Computed values

| compound | space group | theory | result |
|---|---|---|---|
| NaTlTiCl6 | P312 | r2SCAN+rVV10 | 6s-projected electron count per Tl site in the occupied bands 1.9; occupied Tl 6s band centre relative to the VBM -3.01 eV; 6p-projected electron count per Tl site in the occupied bands 0.7; 3d-projected electron count per Ti site in the occupied bands 2.4; 3p-projected electron count per Cl site in the occupied bands 5.4; occupied Cl 3p band centre relative to the VBM -2.25 eV |
| Pb(XeF2)3(AsF6)2 | C2/m | r2SCAN+rVV10 | 6s-projected electron count per Pb site in the occupied bands 1.9; occupied Pb 6s band centre relative to the VBM -3.73 eV; 6p-projected electron count per Pb site in the occupied bands 0.6; occupied Pb 6p band centre relative to the VBM -3.86 eV; 4s-projected electron count per As site in the occupied bands 0.6; occupied As 4s band centre relative to the VBM -9.14 eV |
| MnRhTeO6 | P-31c | r2SCAN+U | 3d-projected electron count per Mn site in the occupied bands 5.0; manganese 3d band centre (filled states only, Fermi level at zero) -2.96 eV; 4d-projected electron count per Rh site in the occupied bands 7.0; rhodium 4d band centre (filled states only, Fermi level at zero) -2.99 eV; 5s-projected electron count per Te site in the occupied bands 0.8; tellurium 5s band centre (filled states only, Fermi level at zero) -10.39 eV |
| YSnF7 | P21/c | r2SCAN | 4d-projected electron count per Y site in the occupied bands 0.9; occupied Y 4d band centre relative to the VBM -2.24 eV; 5s-projected electron count per Sn site in the occupied bands 0.5; occupied Sn 5s band centre relative to the VBM -5.64 eV; 5p-projected electron count per Sn site in the occupied bands 0.6; occupied Sn 5p band centre relative to the VBM -3.28 eV |
| Ba5Ca7 | Pmm2 | r2SCAN | 5p-projected electron count per Ba site in the occupied bands 6.0; barium 5p band centre (filled states only, Fermi level at zero) -14.45 eV |
| CsP2IO8 | C2/m | r2SCAN | 2p-projected electron count per O site in the occupied bands 4.9; occupied O 2p band centre relative to the VBM -3.28 eV |
| Cr3SeI4Cl3 | P3m1 | r2SCAN+U+rVV10 | 3d-projected electron count per Cr site in the occupied bands 4.6; occupied Cr 3d band centre relative to the VBM -2.73 eV; 4p-projected electron count per Se site in the occupied bands 4.5; occupied Se 4p band centre relative to the VBM -2.30 eV; 5p-projected electron count per I site in the occupied bands 5.2; occupied I 5p band centre relative to the VBM -2.35 eV |
| Rb2CrCl3F | Immm | r2SCAN+U+rVV10 | 2p-projected electron count per F site in the occupied bands 5.7; occupied F 2p band centre relative to the VBM -6.16 eV |
| RbKH2Br4 | I422 | r2SCAN+rVV10 | 4p-projected electron count per Br site in the occupied bands 5.5; occupied Br 4p band centre relative to the VBM -0.98 eV |
| NbPdAl2 | P4/mmm | r2SCAN | 4d-projected electron count per Nb site in the occupied bands 4.4; niobium 4d band centre (filled states only, Fermi level at zero) -2.24 eV; 4d-projected electron count per Pd site in the occupied bands 9.4; palladium 4d band centre (filled states only, Fermi level at zero) -4.20 eV; 3p-projected electron count per Al site in the occupied bands 2.2; aluminum 3p band centre (filled states only, Fermi level at zero) -3.85 eV |
| LaPtAuSi2 | P4/nmm | r2SCAN | 5d-projected electron count per Au site in the occupied bands 9.5; gold 5d band centre (filled states only, Fermi level at zero) -5.29 eV; 3p-projected electron count per Si site in the occupied bands 2.9; silicon 3p band centre (filled states only, Fermi level at zero) -3.68 eV |
| LaCrSi2 | Cmcm | r2SCAN | 5d-projected electron count per La site in the occupied bands 2.3; lanthanum 5d band centre (filled states only, Fermi level at zero) -2.61 eV; 4f-projected electron count per La site in the occupied bands 0.2; lanthanum 4f band centre (filled states only, Fermi level at zero) -1.79 eV; 3d-projected electron count per Cr site in the occupied bands 5.0; chromium 3d band centre (filled states only, Fermi level at zero) -2.08 eV |
| La5Rh3Al2 | I213 | r2SCAN | 3p-projected electron count per Al site in the occupied bands 2.0; aluminum 3p band centre (filled states only, Fermi level at zero) -2.16 eV |
| A-site-ordered perovskite PrCu3Mn4O12 | - | r2SCAN+U | 2p-projected electron count per O site in the occupied bands 5.0; oxygen 2p band centre (filled states only, Fermi level at zero) -4.05 eV |
| NbV2Pt8 | C2/m | r2SCAN | 4d-projected electron count per Nb site in the occupied bands 4.1; niobium 4d band centre (filled states only, Fermi level at zero) -3.54 eV; 3d-projected electron count per V site in the occupied bands 3.8; vanadium 3d band centre (filled states only, Fermi level at zero) -2.25 eV; 5d-projected electron count per Pt site in the occupied bands 8.9; platinum 5d band centre (filled states only, Fermi level at zero) -3.84 eV |
| LiTl3Sb2Se6 | C2/m | r2SCAN+rVV10 | 6s-projected electron count per Tl site in the occupied bands 1.7; thallium 6s band centre (filled states only, Fermi level at zero) -4.78 eV; 6p-projected electron count per Tl site in the occupied bands 1.2; 5s-projected electron count per Sb site in the occupied bands 1.8; antimony 5s band centre (filled states only, Fermi level at zero) -8.63 eV; 5p-projected electron count per Sb site in the occupied bands 2.5 |